DFT results

Calculations on MnLiK2H6 (P-3m1) with PET-OMat-S (machine-learned potential) yield an elastic constant C44 of 4.01 GPa, a Poisson's ratio (Hill average) of 0.212, a longitudinal speed of sound in a polycrystal of 4.042 km/s, a transverse speed of sound in a polycrystal of 2.444 km/s and an elastic Debye temperature of 334.5 K.
With r2SCAN, we obtain for Fr4K2ICl5 (P-3m1) (at 2 GPa) an electron effective mass of 0.42 m_e.
Calculations on ordered Ca0.5Sr0.5InCl3 (R3) with AM05 yield a formation energy of -1.87 eV/atom.
With r2SCAN, we obtain for MoV4Ta (Cmmm) a volume of 14.5 Å³/atom.
With r2SCAN, we obtain for Fe2AgGa3 (P4/mmm) (on the lattice of Fe2AgAl3) a density of states within about 0.2 eV of the Fermi level of 0.568 states/eV per atom, a spin polarisation near the Fermi level of -45.44 % and a largest spin moment on one atom of 2.010 μB.
Calculations on Sr2Zr3O8 (C2/m) (at 4 GPa) with LDA yield a hole mass (harmonic mean over directions) of 2.019 m_e.
Calculations on ordered Cd2Se0.5S0.5Po (Fmm2) with HISS (remark: doubtful: it includes the strain energy of another functional's geometry) yield an energy relative to the I-4 order of 23.17 meV/atom.
With r2SCAN, we obtain for AlCuCo2 (P4/mmm) a density of states within about 0.2 eV of the Fermi level of 0.466 states/eV per atom, a mean Fermi velocity of 3.895 10⁵ m/s, a spin polarisation near the Fermi level of -12.16 % and a largest spin moment on one atom of 1.314 μB.